First-principles data

Calculations on Hg3 Se2 Te1 (Cc) with r²SCAN yield a mass density of 7.83 g/cm3, a signed distance to the hull of all other phases (positive above) of 10 meV per atom, an atomisation energy per atom of 1.68 eV/atom and a D(E_F) of 0.01 per eV per atom.
With r2SCAN+rVV10, we obtain for P3 Sb1 Sn2 Zn2 (C2) a mass density of 4.98 g/cm3, a signed distance to the hull of all other phases (positive above) of 32 meV per atom and an atomisation energy per atom of 3.15 eV/atom.
Calculations on Ge2 Zr3 (P4/mbm) with r²SCAN yield a mass density of 7.14 g/cm3, a signed distance to the hull of all other phases (positive above) of -3 meV per atom, an atomisation energy per atom of 5.86 eV/atom and a D(E_F) of 0.76 per eV per atom.
With r2SCAN+rVV10, we obtain for Ba2 Bi2 Pb1 (Immm) a mass density of 7.75 g/cm3, a signed distance to the hull of all other phases (positive above) of 1 meV per atom, an atomisation energy per atom of 3.41 eV/atom and a D(E_F) of 0.38 per eV per atom.
With r²SCAN, we obtain for Hf2 Sb1 Zr1 (I-4) a mass density of 10.49 g/cm3, a signed distance to the hull of all other phases (positive above) of -4 meV per atom, an atomisation energy per atom of 5.74 eV/atom and a D(E_F) of 0.55 per eV per atom.
With r²SCAN, we obtain for Sb1 Sn1 Te2 (R-3m) (without spin polarization) a mass density of 6.23 g/cm3, an atomisation energy per atom of 2.70 eV/atom and a D(E_F) of 0.241 per eV per atom.
With r2SCAN+rVV10, we obtain for In1 Li1 Se1 Te1 (Cc) a mass density of 4.68 g/cm3, a signed distance to the hull of all other phases (positive above) of 7 meV per atom and an atomisation energy per atom of 3.25 eV/atom.
Calculations on O8 S2 V1 (P1) with r2SCAN+U yield a mass density of 2.82 g/cm3 and a signed distance to the hull of all other phases (positive above) of 18 meV per atom.
With r2SCAN+rVV10, we obtain for Bi4 In16 O1 Te12 (Pm) (without spin polarization) a mass density of 7.28 g/cm3, an atomisation energy per atom of 2.91 eV/atom and a D(E_F) of 0.292 per eV per atom.
Measurements on Ba2 Sn1 Te5 (monoclinic) find a density of 5.845 g/cm³ (calculated from lattice parameters, X-ray). Calculations on Ba2 Sn1 Te5 (Pnma) with r2SCAN+rVV10 yield a mass density of 5.85 g/cm3, a signed distance to the hull of all other phases (positive above) of 5 meV per atom and an atomisation energy per atom of 3.73 eV/atom.
Experiment gives PbTm2Se4 (Pnma) a density of 7.594 g/cm³ (orthorhombic, calculated from X-ray cell). With r2SCAN+rVV10, we obtain for PbTm2Se4 (Pnma) a mass density of 7.66 g/cm3 and a signed distance to the hull of all other phases (positive above) of 8 meV per atom.
Calculations on Ir3Zn (Imm2) with r²SCAN yield a mass density of 18.99 g/cm3, a signed distance to the hull of all other phases (positive above) of -1 meV per atom, an atomisation energy per atom of 5.81 eV/atom and a D(E_F) of 0.47 per eV per atom.
Calculations on Hg4Cd6SnSe12 (P-42m) with r2SCAN+rVV10 yield a mass density of 6.40 g/cm3, a signed distance to the hull of all other phases (positive above) of 16 meV per atom and an atomisation energy per atom of 2.55 eV/atom.
Measurements on Ag2CdSnS4 (orthorhombic, Cmc21) find a density of 4.9521 g/cm³ (X-ray density). Calculations on Ag2CdSnS4 (Pm) with r2SCAN+rVV10 yield a mass density of 4.90 g/cm3, a signed distance to the hull of all other phases (positive above) of 74 meV per atom, an atomisation energy per atom of 3.30 eV/atom and a D(E_F) of 0.01 per eV per atom.
With r²SCAN, we obtain for In4 Ir1 La1 (Cmcm) a mass density of 9.16 g/cm3, a signed distance to the hull of all other phases (positive above) of -4 meV per atom, an atomisation energy per atom of 4.02 eV/atom and a D(E_F) of 0.34 per eV per atom.
Calculations on Hg27 S26 Te1 (F-43m) with HSEsol yield a mass density of 7.74 g/cm3 and a signed distance to the hull of all other phases (positive above) of 6 meV per atom.